Calculated properties

With DFT-PBEsol, we obtain for NiAs-type platinum monobismuthide a B$_0$ of 123 GPa.